DFT results

tetragonal sodium bis(oxalato)borate (I4̄2m) by G0W0 with the Bethe-Salpeter equation (from r2SCAN) -> lowest direct excitonic transition energy from G₀W₀ and the Bethe–Salpeter equation 4.49 eV, calculated exciton binding energy Eb accounted for in the optical band gap 3.27 eV
TiWO2(PO4)2 (P4/n) by G0W0 with the Bethe-Salpeter equation (from r2SCAN) -> lowest direct excitonic transition energy from G₀W₀ and the Bethe–Salpeter equation 3.82 eV, calculated exciton binding energy Eb accounted for in the optical band gap 1.17 eV
monoclinic Al₆Sr₄O₁₁Te (Cm) by G0W0 with the Bethe-Salpeter equation (from r2SCAN) -> lowest direct excitonic transition energy from G₀W₀ and the Bethe–Salpeter equation 4.03 eV, calculated exciton binding energy Eb accounted for in the optical band gap 1.12 eV
monoclinic zinc squarate (C2/m) by G0W0 with the Bethe-Salpeter equation (from r2SCAN) -> lowest direct excitonic transition energy from G₀W₀ and the Bethe–Salpeter equation 2.79 eV, calculated exciton binding energy Eb accounted for in the optical band gap 1.56 eV
hexagonal SrNaP (P6̄2m) by G0W0 with the Wannier-Mott model (from r2SCAN) -> lowest direct excitonic transition energy from G₀W₀ and the Bethe–Salpeter equation 2.49 eV
Rb2Ge2Si2O7 (P-3m1) by G0W0 with the Bethe-Salpeter equation (from r2SCAN) -> lowest direct excitonic transition energy from G₀W₀ and the Bethe–Salpeter equation 5.24 eV, calculated exciton binding energy Eb accounted for in the optical band gap 0.88 eV
orthorhombic PdNa₂P₂O₇ (Imm2) by G0W0 with the Bethe-Salpeter equation (from r2SCAN) -> lowest direct excitonic transition energy from G₀W₀ and the Bethe–Salpeter equation 2.27 eV, first singlet exciton binding energy using G0W0 levels 2.61 eV
Cs3BAs2 (C2/c) by G0W0 with the Bethe-Salpeter equation (from r2SCAN) -> lowest direct excitonic transition energy from G₀W₀ and the Bethe–Salpeter equation 2.45 eV, calculated exciton binding energy Eb accounted for in the optical band gap 0.60 eV
SrGeO3 (P-1) by G0W0 with the Bethe-Salpeter equation (from r2SCAN) -> lowest direct excitonic transition energy from G₀W₀ and the Bethe–Salpeter equation 5.88 eV, calculated exciton binding energy Eb accounted for in the optical band gap 0.80 eV
rhombohedral ZrLi₂TeO₆ (R3) by G0W0 with the Bethe-Salpeter equation (from r2SCAN) -> lowest direct excitonic transition energy from G₀W₀ and the Bethe–Salpeter equation 5.06 eV, calculated exciton binding energy Eb accounted for in the optical band gap 0.94 eV
rhombohedral Ca₂LiIO₆ (R3̄) by G0W0 with the Bethe-Salpeter equation (from r2SCAN) -> lowest direct excitonic transition energy from G₀W₀ and the Bethe–Salpeter equation 4.74 eV, calculated exciton binding energy Eb accounted for in the optical band gap 1.35 eV
rhombohedral rubidium niobate (R3m) by G0W0 with the Bethe-Salpeter equation (from r2SCAN) -> lowest direct excitonic transition energy from G₀W₀ and the Bethe–Salpeter equation 4.44 eV, calculated exciton binding energy Eb accounted for in the optical band gap 0.75 eV
orthorhombic AlNaSeS (Pna2₁) by G0W0 with the Wannier-Mott model (from r2SCAN) -> lowest direct excitonic transition energy from G₀W₀ and the Bethe–Salpeter equation 5.02 eV
trigonal KP₂N₃F₂ (P31m) by G0W0 with the Bethe-Salpeter equation (from r2SCAN) -> lowest direct excitonic transition energy from G₀W₀ and the Bethe–Salpeter equation 7.06 eV, calculated exciton binding energy Eb accounted for in the optical band gap 1.63 eV
CsBeVO4 (F-43m) by G0W0 with the Bethe-Salpeter equation (from r2SCAN) -> lowest direct excitonic transition energy from G₀W₀ and the Bethe–Salpeter equation 3.93 eV, calculated exciton binding energy Eb accounted for in the optical band gap 2.18 eV
orthorhombic TaScO₃F₂ (Pba2) by G0W0 with the Bethe-Salpeter equation (from r2SCAN) -> lowest direct excitonic transition energy from G₀W₀ and the Bethe–Salpeter equation 4.63 eV, calculated exciton binding energy Eb accounted for in the optical band gap 0.94 eV
baddeleyite-type niobium oxynitride by G0W0 with the Wannier-Mott model (from r2SCAN) -> lowest direct excitonic transition energy from G₀W₀ and the Bethe–Salpeter equation 2.57 eV
trigonal Si₂PF₁₁ (P3m1) by G0W0 with the Bethe-Salpeter equation (from r2SCAN) -> lowest direct excitonic transition energy from G₀W₀ and the Bethe–Salpeter equation 8.26 eV, calculated exciton binding energy Eb accounted for in the optical band gap 2.99 eV
monoclinic MgTl₂SiSe₄ (Cm) by G0W0 with the Wannier-Mott model (from r2SCAN) -> lowest direct excitonic transition energy from G₀W₀ and the Bethe–Salpeter equation 2.51 eV